Cu(111) (clean surface), reaction HfCp(NMe2)3 → C11H22HfN3* + H* (by C-H scission; HfCp(NMe2)3 = (cyclopentadienyl)tris(dimethylamido)hafnium) at a full inhibitor layer of butyl(dimethylamino)dimethylsilane (bound by SiMe2(nBu)(NMe2) → SiC8H20N* + ½ H2; 1.3 per nm²), 1.48 nm² surface unit cell, gas-phase pressure of 10 Pa / transition-state theory on r2SCAN+rVV10 (remark: not checked against measurements; a product has no bond to the surface, and might desorb; with estimated vibrations) / common logarithm of the rate coefficient for the reverse process (per second) at 250 °C: 12.6
gaseous Sn(NH2)3, name: triamidotin / PBE0-D3(BJ)//ωB97X-D3(BJ) (remark: not checked against measurements; a structure keeps a stray imaginary mode) / adiabatic IP: 6.61 eV
amorphous InGaZnO4 of low density (5.53 g/cm³), O atom (bonded to 1 In, 1 Ga and 2 Zn; 3.28 Å from the defect) at an O vacancy holding one H (charge -1; as H on metal; the missing O was bonded to 2 In and 1 Zn; nearest metals Zn at 1.7 Å, In at 1.7 Å, In at 2.3 Å, Zn at 3.2 Å and In at 3.3 Å) / r²SCAN (remark: not checked against measurements; a learned potential made the glass; metals trap two of the electrons, and in HSE06 such forms are almost never as stable as charge +1; without the cell's charged background, about 0.2 eV higher per unit of positive charge; with the core hole its sign may differ) / O 1s binding energy shift in the initial-state approximation, relative to the O mean in the pristine film: 0.45 eV / ΔEB(O 1s, initial state) with respect to the same site in the defect-free cell: -0.24 eV
the gas-phase reaction SnMe3(OH) → SnMe2(OH) + Me / a collision-limit estimate on ωB97M-V//PBE0-D3(BJ) (remark: not checked against measurements) / upper-limit estimate of log10(k∞ / s⁻¹) at T = 200 °C: -13.6 / upper-limit estimate of log10(k∞ / s⁻¹) at T = 300 °C: -8.0 / upper-limit estimate of log10(k∞ / s⁻¹) at T = 400 °C: -4.1
SiF3I(ads) → SiF3(ads) + I(ads) on Si-terminated C54-phase TiSi2(111) / harmonic transition-state theory on r2SCAN+rVV10//rev-vdW-DF2 (remark: the same calculation in rev-vdW-DF2 missed its lab check on barriers) / log10(k1/s⁻¹), forward step, T = 200 °C: 9.0 / log10(k1/s⁻¹), forward step, T = 300 °C: 9.6 / log10(k1/s⁻¹), forward step, T = 400 °C: 10.0 / log10 of the reverse rate coefficient in s⁻¹ per surface site at 300 °C, for unit coverages of the reacting species: 1.5 / log10 of the reaction probability per gas-surface collision at 300 °C: -4.0
a-InGaZnO (In:Ga:Zn = 2:1:1), Zn atom (bonded to 4 O at 1.93 to 2.09 Å), defect-free, melt-quenched sample 2 / r²SCAN (remark: such values missed their lab check; a learned potential made the glass) / ⁶⁷Zn NMR quadrupolar coupling parameter C_Q: 15.9 MHz / asymmetry parameter η of the electric field gradient tensor: 0.16
Mo(110) (clean surface), MoCl5 adsorbed on a full inhibitor layer of 1,3-dimethylimidazol-2-ylidene (bound by IMe → C5H7N2* + ½ H2; 2.6 per nm²), less one molecule per cell,, surface cell area 1.54 nm² / transition-state theory on rev-vdW-DF2//r2SCAN+rVV10 (remark: not checked against measurements; with estimated vibrations) / Arrhenius activation energy of molecular desorption at 400 °C: 5.13 eV / common logarithm of k_des in s⁻¹ for the molecularly adsorbed species leaving intact at 250 °C: -31.4 / common logarithm of k_des in s⁻¹ for the molecularly adsorbed species leaving intact at 400 °C: -20.3 / common logarithm of k_des in s⁻¹ for the molecularly adsorbed species leaving intact at 550 °C: -13.4
Si, substitutional lead dopant (Pb_Si), 1 × 10²⁰ neutral defects per cubic centimeter / PBEsol (partly with r2SCAN force constants) + T-matrix and Boltzmann transport (remark: the same calculation in r2SCAN missed its lab check) / kL (T = 200 K): 67.3 W/m-K / kL (T = 400 K): 41.6 W/m-K / kL (T = 600 K): 30.2 W/m-K
hcp Ca (P63/mmc) / GGA-PBEsol / unit-cell parameter a: 3.8493 angstrom / cell parameter along the c axis: 6.357 angstrom; vs lab value: a = 3.99 Å (hcp, Mg type)
α-quartz SiO2 (P3_221), substitutional yttrium on the silicon site (Y_Si), q = 0, S = 1/2, approximately C1 symmetry / PBEsol on HSE06 geometries / total spin population on the O atoms: 1.01 electrons / total spin population on the Si atoms: 0.00 electrons / total spin population on the Y atoms: -0.01 electrons
a free-standing (111) film of 5 cation layers cut from polar orthorhombic (Pca21) ZrO2, polar axis c, with 1 H2O taken up on each face per 46 Å² cell / LDA on r2SCAN+rVV10 geometries (remark: the same calculation in r2SCAN+rVV10 missed its lab check; includes the effect of the field from its faces' net charge; it may have no barrier to the lower form; only metastable) / integral adsorption energy per H2O, starting from the uncovered film (negative for exothermic uptake): -1.960 eV
oxidative attack of the HO2⁻ ion in water on the Si–Si bond of SiH2-Si at a (100)-type edge of the hydrogen-terminated Si10 cage model of silicon, 1 M etchant, +3 explicit H2O, multi-step oxidation / ωB97M-V/SMD//B3LYP-D4 (remark: this method missed its lab check) / ΔG of the reactant complex vs. separated reactants (25 °C): 26.0 kJ/mol / Gibbs free energy of the first transition state (Si-O bond formation) relative to the separated reactants at 25 °C: 32.4 kJ/mol / ΔG(separated reactants → intermediate adduct) at 25 °C: 13.4 kJ/mol / G(TS2) − G(separated reactants) at 25 °C (TS2: Si–O formation, Si–Si and O–O cleavage): 45.0 kJ/mol / free energy of the product complex with respect to the isolated reactants at 25 °C: -460.1 kJ/mol
perovskite (SrTiO3)_4 containing 1 substitutional Hf at Ti positions, (110) film coherently strained to SrRuO3, space group P1, pseudocubic axes with a ≤ b / DFT-LDA (remark: not checked against measurements; for one orientation of the dopants) / unit cell parameter a: 3.888 angstrom / b-axis lattice constant: 3.908 angstrom / unit-cell edge length c: 3.864 angstrom / V per formula unit: 58.70 Å³ / average inter-octahedral bond angle at the shared anions: 164.9 degrees / max(abs(α − 90°), abs(β − 90°), abs(γ − 90°)): 1.0 degrees
freestanding (100)-oriented antipolar Pbca HfO2 thin film with a thickness of 6 cation layers, indexed with a = 10.0 Å, b = 5.2 Å, c = 5.0 Å, 2 × (O → NH) per 26 Å² on each surface / HSE06 on r2SCAN+rVV10 geometries (remark: not checked against measurements; sensitive to the arrangement of H) / abs. face-to-face vacuum-level offset: 0.00 eV / ΔIP vs. bare film (bulk VBM reference, mean of both surfaces): -1.71 eV
first transition state in the aqueous oxidation of the Si-Sb bond of SiH2(OH)-SbH2 (a cluster model of antimony-doped silicon) by peracetic acid, 3 further explicit waters, etchant at 1 mol/L, multistep oxidation; at this point: Sb-O forms and O-O breaks / ωB97M-V/SMD//B3LYP-D4 / Wiberg bond order (WBO) of the silicon–antimony bond to the leaving group: 0.95 / intrinsic atomic orbital partial charge on the central silicon atom: 0.86 e / IAO partial charge of the leaving antimony atom: 0.32 e
intermediate in the aqueous cleavage of the Si-N bond of Si(OH)3-NH2 (a cluster model of silicon nitride) by H2SO4, 3 further explicit waters, etchant at 1 mol/L, its parts already together, associative path; at this point: adduct / B3LYP-D4/C-PCM / r(Si–N_leaving): 1.938 angstrom
SiCl4* → SiCl3* + Cl* on the Si-terminated (10-11) surface of hexagonal MoSi2 / harmonic transition-state theory on r2SCAN+rVV10//rev-vdW-DF2 (remark: the same calculation in rev-vdW-DF2 missed its lab check on barriers) / log10(k1/s⁻¹), forward step, T = 200 °C: 2.7 / log10(k1/s⁻¹), forward step, T = 300 °C: 4.3 / log10(k1/s⁻¹), forward step, T = 400 °C: 5.5 / log10 of the reverse rate coefficient in s⁻¹ per surface site at 300 °C, for unit coverages of the reacting species: -2.6 / log10 of the reaction probability per gas-surface collision at 300 °C: -7.9
gas-phase reaction Ti(OMe)4 + SiH4 → TiH(OMe)3 + SiH3(OMe) / ωB97M(2)//PBE0-D3(BJ) (remark: not checked against measurements) / ΔrH(298 K): 63.2 kJ/mol
Ru(0001) (clean surface), tetrakis(dimethylamido)hafnium adsorbed on a full inhibitor layer of aniline (bound by aniline → C6H6N* + ½ H2; 1.9 per nm²), less one molecule per cell,, surface cell area 1.57 nm² / r2SCAN+rVV10 / d_min(Hf_molecule–Ru_surface): 2.86 angstrom / height of the precursor Hf atom above the topmost heavy atom of the undisturbed layer: 0.3 angstrom / net Bader charge of the adsorbed molecule: 0.05 e
pristine (101) facet of anatase TiO2, N atom (in C2H6N; bonded to 2 C, and to Ti of the surface) of the adsorbed product of the step Hf(NMe2)4 → Hf(NMe2)3* + NMe2*, coverage 0.86 × 10¹⁴ cm⁻² / HSE06 ΔSCF on r2SCAN+rVV10 geometries (remark: not checked against measurements; the product may have lower forms) / N 1s XPS chemical shift vs. N bonded to 2 C and one Hf in gaseous tetrakis(dimethylamido)hafnium: -0.08 eV
4H-SiC, fluorine interstitial defect adjacent to a fluorine interstitial defect (F_i–F_i), 4H polytype, charge 0, atom: F with 3 Si at 1.84 to 2.06 Å, 1 F at 2.13 Å and 5 C at 2.31 to 2.34 Å, part of the defect / PBEsol ΔSCF on r2SCAN geometries (remark: such values missed their lab check, which had only other elements) / ΔEB(F 1s) relative to F_C (q = +1): -1.93 eV
one additional O atom incorporated in an amorphous Ti37Al27C36 matrix, mean over cells, most stable site half filled in equilibrium with ideal triplet O2 gas / r²SCAN (remark: not checked against measurements; the glass itself settled at a site, which makes this unsure; a site's energy may be too low, if the glass itself settled; a most stable site has a host atom moved to another place, and a lower one may have been missed; a learned potential made the glass) / log₁₀(p/bar) of the gas at 25 °C: -152.6 / log₁₀(p/bar) of the gas at 100 °C: -120.0 / log₁₀(p/bar) of the gas at 400 °C: -62.4
polar orthorhombic (Pca21) ZrO2 with Al on 6.25% of the cation sites and compensating vacancies on 1.56% of the O sites, (001) film at -1% biaxial strain, one quasi-random Zr30Al2O63 cell, uniform polarization reversal through the tetragonal structure / GGA-PBEsol (remark: not checked against measurements) / transition-state energy for polarization switching, relative to the initial polar state: 40.9 meV per formula unit / end-point energy difference of the switching path (final minus initial) at fixed dopant arrangement: 38.1 meV per formula unit / ferroelectric polarization Ps along c, half of the total reversal 2P_s: 46.2 μC cm⁻²
ZnO (space group P63mc) with 2.08% H occupancy of the O sites (8.8×10²⁰ H atoms per cm³), periodically repeated neutral impurity with 3m point symmetry, at the pure host's r2SCAN lattice constants, SOC not included / HSE06 on r2SCAN geometries (remark: not checked against measurements; another form is close in energy, and other methods may prefer it) / electron–dopant coupling strength (RMS matrix element × cell volume, Δk = 0.60 Å⁻¹, 1.05 eV from the CB edge): 170 eV Å³